DFT results

[r2SCAN, without spin-orbit coupling, over all directions] ordered Mg0.8Hg0.2S in I-4: electron effective mass m* = 0.34 mₑ
[RPA, on RPBE's structures] (0001) Hf2BiN surface in P6_3/mmc, sites: 2: RPA adsorption energy of CO = -2.20 eV
[r2SCAN] (1 1 0) Er3GaS6 surface in Cmc2_1: surface energy per unit area = 0.63 J m-2
[r2SCAN] BaPtZn in Pnma, (101) surface: surface energy per unit area = 0.57 J m-2
[r2SCAN+rVV10] Ga4GeSb2Se in I-42m: cell volume per atom = 26.0 Å^3/atom
[RPBE] TbPt2In in P6_3/mmc: E_ads(H) from RPBE = -0.22 eV, *OH adsorption energy ΔE from RPBE = -1.18 eV, difference in adsorption energy (H minus OH) calculated with the RPBE functional = 0.96 eV
[r2SCAN] ScInS2 in P63/mmc: cell volume per atom = 22.5 Å^3/atom
[r2SCAN] K3BiO3 in I-43m, neutral missing oxygen atom: vacancy-induced change in total magnetic moment = 0.00 μB
[PBEsol] (1 1 0) HfNi4Pd surface in F-43m, without spin polarization: surface energy per unit area = 2.60 J m-2
[r2SCAN+rVV10] ordered Hg0.5Cd0.5SnSb2 in I-4 (remark: 33% if the elements aren't told apart): surface area fraction of the dominant form on the equilibrium crystal shape = 18 %
[r2SCAN+rVV10 (on a learned potential's structures, which DFT didn't relax again where its forces were small, with any size correction from that potential's own relaxations)] Ba2ZrO3 in Immm, ion: O, by: vacancy, directions: 1: diffusion barrier of oxygen vacancies along the easiest route = 1.30 eV
[r2SCAN] ordered Mg0.4Zn0.6Se0.2S0.8 in Cm: calculated density = 3.51 g/cc, energy above the lowest-energy combination of other phases = 27 meV atom⁻¹, crystal binding energy relative to isolated atoms = 3.41 eV atom⁻¹
[r2SCAN] Ta63N64Po in Fm-3m, without spin polarization: E_f = -0.93 eV atom⁻¹
[r2SCAN+rVV10] Ta4Pd3Te16 in C2/m: G-modulus = 19 GPa, modulus of elasticity = 49 GPa
[r2SCAN+rVV10] titanium phosphide (TiP) in P6_3/mmc, (10-11) surface plane: surface energy per unit area = 1.86 J m-2
[r2SCAN+rVV10] Bi3SbTe6 in P2_1/m: cell volume per atom = 35.6 Å^3/atom
[r2SCAN] K2PtTe2 in Immm: E_f = -0.97 eV atom⁻¹
[r2SCAN+rVV10] Ag2GeS3 in Cc: E_f = -0.29 eV atom⁻¹ [expt.: Ag2GeS3 (Cmc21): formation enthalpy -198 kJ/mol (298 K, EMF)]
[r2SCAN] Ba3Ga2N4 in Pnna: magnetic moment = 0.00 Bohr magnetons per atom
[HSEsol] Ga8BiAs7 in F-43m: cell volume per atom = 23.3 Å^3/atom
[HSE06] Hf7Zr8ReO32 in I-42m: calculated bandgap = 1.94 eV
[r2SCAN] MgCu47Sn16 in Cm: calculated density = 8.99 g/cc, energy above the lowest-energy combination of other phases = 39 meV atom⁻¹, crystal binding energy relative to isolated atoms = 3.67 eV atom⁻¹, DOS at E_F = 0.25 per eV per atom
[r2SCAN] Mg3Pt4Ga in R3: magnetic moment = 0.00 Bohr magnetons per atom
[HSE06] Ca3MgTe4 in R-3m: calculated E_g (direct) = 3.24 eV
[r2SCAN] Hf6Pt7Al16 in Fm-3m: calculated density = 10.22 g/cc, energy above the lowest-energy combination of other phases = -45 meV atom⁻¹, crystal binding energy relative to isolated atoms = 5.62 eV atom⁻¹, DOS at E_F = 0.28 per eV per atom
[r2SCAN] YCuAs2 in P4/nmm: magnetic moment = 0.00 Bohr magnetons per atom
[r2SCAN+rVV10] ScGeSe in P-3m1: calculated density = 4.68 g/cc, energy above the lowest-energy combination of other phases = 238 meV atom⁻¹, crystal binding energy relative to isolated atoms = 4.74 eV atom⁻¹, DOS at E_F = 0.19 per eV per atom
[r2SCAN+U, at the ground state's structure] GdScGe2O7 in C2: Ce(III) 5d level depth below E_C (est.) = -0.14 eV
[r2SCAN] ZrAu2 in I4/mmm: cell volume per atom = 18.8 Å^3/atom
[r2SCAN+rVV10] Ga8SbAs7 in F-43m, (331) surface (remark: may be polar): surface energy per unit area = 0.99 J m-2
[r2SCAN] Sc4ZnGa3 in R-3m: cell volume per atom = 18.6 Å^3/atom
[r2SCAN+U] Mn2V3O8 in Pca21, (010) surface, on: anion: H adsorption energy at an anion site = -0.82 eV